Computed values

compound	symmetry	case	theory	remark	electron effective mass [electron masses]	lab value
TlAlF4	I4/mcm	+1.5% biaxial strain in the (110) plane	DFT-PBE	-	0.54	-
HfC (hafnium carbide)	P6₃mc	-	DFT-PBEsol	-	0.41	-
GeSiN₂O	P2₁	+3% biaxial strain parallel to (100), zero out-of-plane strain	GLLB-SC	-	0.41	-
quartz-type germanium dioxide	-	-	revPBE	-	0.49	-
Hf₂ZrSiO₈	Amm2	cell parameters taken from Hf₂ZrTiO₈	mBJ	doubtful	1.88	-
In₂GaAl₃N₆	Cm	-	PBE+D3(BJ)	-	0.20	-
Mo4SSe7	Pm	+3% biaxial strain in the (001) plane, other dimensions held	GFN1-xTB (tight binding)	doubtful: it relaxed to a cell whose proportions differ from the given one's by over 8%	0.92	-
Al4As3Sb	Amm2	-	DFT-PBEsol	-	0.14	-
ordered Ta₁.₅Nb₀.₅O₅	Pm	biaxial ε_∥ = +3.6%, (001) plane	DFT-PBE	doubtful	1.18	-
K2PbSnBr6	P4/mmm	at 0.5 GPa	DFT-PBE	-	0.17	-
ordered CdS₀.₆Se₀.₄	R3m	under 2 GPa pressure	vdW-DF2	-	0.06	-
B₄N₃P	Imm2	-	PBE+D3(BJ)	-	0.34	-
rutile manganese(II) fluoride	-	cell parameters taken from FeF₂	DFT-PBEsol	-	0.51	-
ordered SnSe₁.₂₅S₀.₇₅	Cm	uniaxial strain ε = +3% along [001]	DFT (LDA)	doubtful	0.46	-
MgGeN₂ (magnesium germanium nitride)	P3m1	biaxial ε_∥ = -2%, (0001) plane	DFT-PBEsol	-	0.14	-
InGaAl₂O₆	R3	uniaxial strain ε = -1.5% along [11-20]	DFT (LDA)	-	0.31	-
ordered ZnS₀.₅Se₀.₅	P3m1	biaxial ε_∥ = +0.8%, (0001) plane	DFT (r2SCAN)	-	0.16	-
SiSe₂ (silicon diselenide)	Ibam	uniaxial strain ε = -2.4% along [001]	PBE+D3(BJ)	-	0.58	-
ordered Sn₀.₅Ge₀.₅O	P4/nmm	-	LDA (VWN)	-	0.29	-
ordered W₀.₇₅Mo₀.₂₅O₃	I4mm	biaxial ε_∥ = -0.75%, (100) plane	DFT-PBE	doubtful: the gap is so narrow that the bands may be inverted	0.22	-
wurtzite cadmium sulfide	P6₃mc	+4.5% shear deformation between [11-20] and [0001]	PBE+D3(BJ)	-	0.12	unstrained CdS (P63mc): electron mass = 0.2 m_e (0 K)
Sc₄InAl₂GaN₈	P2/m	-	DFT-PBEsol	-	0.26	-
MnSiCO	Cm	-1.5% biaxial strain in the (001) plane	revTPSS	-	1.32	-
ZnSiO₃ (zinc metasilicate)	R32	-	DFT (LDA)	-	0.34	-